Formula	Symmetry	Case	Theory	Remark	Result
Al adatom on the Al-terminated (111) surface of CsCl-type RhAl	-	lowest-energy termination, no surface reconstruction	RPBE	the same calculation in r2SCAN missed its lab check on pure metals' adatoms; this ideal face wouldn't be stable in equilibrium	migration barrier 0.86 eV
Al adatom on Al-terminated D023 Al3Zr(110)	-	lowest-energy termination, no surface reconstruction	RPBE	the same calculation in r2SCAN missed its lab check on pure metals' adatoms	migration barrier (along [-110]) 0.76 eV; activation energy of diffusion, formation plus migration (along [-110], stoichiometric crystal at 300 °C) 1.05 eV; migration barrier (across [-110]) 1.12 eV; activation energy of diffusion, formation plus migration (across [-110], stoichiometric crystal at 300 °C) 1.42 eV
Ti2N	P4_2/mnm, tetragonal	W(i) migration	optB86b-vdW on r2SCAN geometries	not checked against measurements	migration barrier (along [110]) 0.75 eV; migration barrier (in all three dimensions) 0.88 eV; solution energy at the highest saddle (against bulk W) 6.66 eV; energy of the true interstitial above the lowest form, where it takes a host atom's site 0.54 eV; migration barrier as a true interstitial, never resting on a host atom's site 0.34 eV
hexagonal GeO2	-	N(i) migration, path: the lowest for long-range travel, charge -1	GGA-PBEsol	not checked against measurements	migration barrier 1.65 eV
Al2Y	Fd-3m	Y vacancy	r²SCAN	this method missed its lab check on diffusion in compounds	migration barrier 0.66 eV; activation energy of diffusion, formation plus migration (stoichiometric crystal at 300 °C) 2.34 eV
diffusion of the Ru self-interstitial along the Σ9 (221)[1-10] symmetric tilt grain boundary in CsCl-type RuAl	-	-	r²SCAN	not checked against measurements; may depend on the cell's width	migration barrier (along [11-4]) 2.87 eV; migration barrier in the easiest direction minus the bulk's 0.32 eV; migration barrier in the easiest direction minus the bulk's, plus the segregation energy -3.72 eV
diffusion of the interstitial O along the Σ3 (112)[1-10] symmetric tilt grain boundary in CsCl-type NiAl	-	-	GGA-PBEsol	not checked against measurements	migration barrier (along [1-10]) 0.67 eV; migration barrier (along [11-1]) 1.02 eV; migration barrier in the easiest direction minus the bulk's 0.51 eV; migration barrier in the easiest direction minus the bulk's, plus the segregation energy -0.44 eV
TaSi2	P6_222, hexagonal	Mg diffusing by the vacancy mechanism, substituting for Si, as a complex with a vacant Si site	RPBE on r2SCAN geometries	not checked against measurements; activation energies built on it missed their lab check	migration barrier (along [001]) 0.91 eV; upper bound on the migration barrier (in all three dimensions) 1.27 eV; top of the highest hop in which the guest moves (above the lowest guest-vacancy pair) 0.44 eV